Formula, Space group, System, Method, Remark, Result
rhombohedral ScInN2, R-3m, (0001)-plane biaxial strain: +2%, GGA-PBE, -, E_strained − E_unstrained 12.19 meV atom⁻¹; half-trace of the in-plane stress tensor (compression negative) 7.651 GPa
orthorhombic Pb2ZrTiO6, Pmm2, "(001)-plane biaxial strain: +1.6%, cell clamped out of plane", GGA-PBEsol, -, E_strained − E_unstrained 5.991 meV atom⁻¹; half-trace of the in-plane stress tensor (compression negative) 4.692 GPa
tetragonal SrHfO3, I4/mcm, (001)-plane biaxial strain: -1.5%, GGA-PBEsol, -, E_strained − E_unstrained 5.999 meV atom⁻¹; half-trace of the in-plane stress tensor (compression negative) -4.880 GPa
orthorhombic Li12Au4SO11, Amm2, "uniaxial ε_[010] = +1.5%, ε⊥ = 0", PET-MAD-S 1.6 (machine-learned potential), -, "E_strained − E_unstrained 1.042 meV atom⁻¹; uniaxial stress (+ tensile, − compressive) 1.966 GPa"
WTi3O8, C2/m, "+2% biaxial strain in the (001) plane, other dimensions held", PET-OMat-S (machine-learned potential), -, E_strained − E_unstrained 12.98 meV atom⁻¹; half-trace of the in-plane stress tensor (compression negative) 9.007 GPa
ZrSnS2Se2, P3m1, -2% uniaxial strain along [1-100], LDA, -, "E_strained − E_unstrained 3.574 meV atom⁻¹; uniaxial stress (+ tensile, − compressive) -2.526 GPa"
Sc3InGaN5, Cm, +2.4% biaxial strain in the (001) plane, GGA-PBEsol, -, E_strained − E_unstrained 13.51 meV atom⁻¹; half-trace of the in-plane stress tensor (compression negative) 7.624 GPa
pre-perovskite PbTiO3, I4/m, -1.5% biaxial strain in the (001) plane, PET-OMat-S (machine-learned potential), -, E_strained − E_unstrained 1.692 meV atom⁻¹; half-trace of the in-plane stress tensor (compression negative) -1.265 GPa
Ti4C3N, Pm-3m, "+1.6% biaxial strain in the (001) plane, other dimensions held", GFN1-xTB (tight binding), -, E_strained − E_unstrained 9.767 meV atom⁻¹; half-trace of the in-plane stress tensor (compression negative) 9.011 GPa
matlockite-type CaHBr, -, (001)-plane biaxial strain: +2%, SevenNet-l3i5+D3(BJ) (machine-learned potential), -, E_strained − E_unstrained 3.443 meV atom⁻¹; half-trace of the in-plane stress tensor (compression negative) 1.392 GPa
SnF2, P41212, +2% biaxial strain in the (110) plane, CHGNet 0.3.0 (machine-learned potential), -, E_strained − E_unstrained 1.374 meV atom⁻¹; half-trace of the in-plane stress tensor (compression negative) 0.433 GPa
hexagonal Ca3Ag3SbPAs, P-6, (0001)-plane biaxial strain: +1%, SevenNet-0 (machine-learned potential), -, E_strained − E_unstrained 0.953 meV atom⁻¹; half-trace of the in-plane stress tensor (compression negative) 0.669 GPa
monoclinic InGaAl2N4, Pm, "uniaxial ε_[100] = +1.5%, ε⊥ = 0", GGA-PBEsol, -, "E_strained − E_unstrained 2.731 meV atom⁻¹; uniaxial stress (+ tensile, − compressive) 5.076 GPa"
monoclinic WO3, P21/c, (001)-plane biaxial strain: -0.8%, GGA-PBEsol, -, E_strained − E_unstrained 0.393 meV atom⁻¹; half-trace of the in-plane stress tensor (compression negative) -0.281 GPa
GeBi2Te4, -, "isolated sheet, under an in-plane biaxial strain of +1%", GGA-PBEsol, -, E_strained − E_unstrained 1.218 meV atom⁻¹; mean in-plane 2D stress (positive = tensile) 1.035 N/m
monoclinic ZrTiO4, Cm, (001)-plane biaxial strain: +1%, rigid-ion Morse (force field), doubtful, E_strained − E_unstrained 2.798 meV atom⁻¹; half-trace of the in-plane stress tensor (compression negative) 3.174 GPa
24R-SiC, R3m, "+3.6% biaxial strain in the (0001) plane, other dimensions held", MACE-MPA-0 (machine-learned potential), -, E_strained − E_unstrained 47.05 meV atom⁻¹; half-trace of the in-plane stress tensor (compression negative) 18.26 GPa
rhombohedral Zr2Te3, R-3, uniaxial [0001] strain of +0.5%, MACE-MPA-0 (machine-learned potential), -, "E_strained − E_unstrained 0.126 meV atom⁻¹; uniaxial stress (+ tensile, − compressive) 0.283 GPa"
tetragonal Hf2ZrTiO8, P-42m, "(001)-plane biaxial strain: +2.4%, cell clamped out of plane", PW91, -, E_strained − E_unstrained 19.11 meV atom⁻¹; half-trace of the in-plane stress tensor (compression negative) 10.95 GPa
trigonal Sn5SiGe6, P31m, (0001)-plane biaxial strain: -1%, r²SCAN, -, E_strained − E_unstrained 2.453 meV atom⁻¹; half-trace of the in-plane stress tensor (compression negative) -1.481 GPa
monoclinic TaNbCN, Pm, (001)-plane biaxial strain: +1%, SevenNet-l3i5 (machine-learned potential), -, E_strained − E_unstrained 4.219 meV atom⁻¹; half-trace of the in-plane stress tensor (compression negative) 5.878 GPa
monoclinic In2Al2PAs3, Cm, uniaxial [010] strain of -1.6%, GGA-PBEsol, -, "E_strained − E_unstrained 1.868 meV atom⁻¹; uniaxial stress (+ tensile, − compressive) -1.512 GPa"
monoclinic GeSi2N4, Pm, uniaxial [010] strain of +1.5%, GGA-PBEsol, -, "E_strained − E_unstrained 3.313 meV atom⁻¹; uniaxial stress (+ tensile, − compressive) 6.473 GPa"
Sb2Te3, R-3m, +2% biaxial strain in the (0001) plane, PBEsol+D3(BJ), -, E_strained − E_unstrained 5.822 meV atom⁻¹; half-trace of the in-plane stress tensor (compression negative) 1.452 GPa